A two-dimensional (2D) nanosheet of GeBiSbTe4 (-2% uniaxial strain in its plane, at right angles to a shortest lattice vector) was studied in LDA (remark: doubtful), where its ionization potential equals 5.44 eV.